DFT results

- Sr8BiSb2AsBr4 [Pm, monoclinic]: vdW-DF-cx (remark: doubtful: it includes the strain energy of another functional's geometry) ΔH$_{mix}$ relative to Sr$_{4}$SbAsBr$_{2}$ (P21/m) and Sr$_{4}$BiSbBr$_{2}$ (P21/m) 3.319 meV per atom